amorphous Ta36Nb33Al31 oxide / DFT (r2SCAN) (remark: a learned potential made the glass) / static dielectric constant ε0: 13.7
non-crystalline 59GeO2–41BaO (mol%) / DFT (r2SCAN) (remark: a learned potential made the glass) / static dielectric constant ε0: 11.1
non-crystalline 54.9SiO2–20.3Al2O3–10.5B2O3–14.4MgO (mol%) / DFT (r2SCAN) (remark: a learned potential made the glass) / static dielectric constant ε0: 6.47
amorphous Sn60Al40 oxide / DFT (r2SCAN) (remark: a learned potential made the glass) / static dielectric constant ε0: 12.2
non-crystalline As15Ge6S79 / DFT (r2SCAN) (remark: a learned potential made the glass) / static dielectric constant ε0: 6.05
non-crystalline 93SiO2–7ZnO (mol%) / DFT (r2SCAN) (remark: a learned potential made the glass) / static dielectric constant ε0: 4.16
non-crystalline 37.9Nb2O5–62.1HfO2 (mol%) / DFT (r2SCAN) (remark: a learned potential made the glass) / static dielectric constant ε0: 19.3
non-crystalline Hf0.67Si0.21Al0.12O1.293N0.431 / DFT (r2SCAN) (remark: a learned potential made the glass) / static dielectric constant ε0: 15.6